Calculated properties

(100) As1 Ga3 Sb2 surface (I-4m2), 6.3 Å thick layer; r²SCAN+D4 (remark: doubtful: it includes the strain energy of another functional's geometry); surface energy γ 0.73 J/m^2
iron oxide (Fe₂O₃) (R-3c), (0001) facet, 8.8 Å thick layer; DFT (PBEsol); surface energy γ 1.45 J/m^2 [experimental value: Fe2O3 (haematite, R-3c): mean surface energy 1.357 J/m² (surface free energy in vacuo)]
zinc tin oxide (ZnSn₂O₅) (Cmcm), (001) facet, 15.6 Å thick layer; rigid-ion Morse (force field); surface energy γ 2.00 J/m^2
(111) L12 Cu₃Au surface (Pm-3m), 8.6 Å thick layer; DFT (PBEsol); surface energy γ 1.35 J/m^2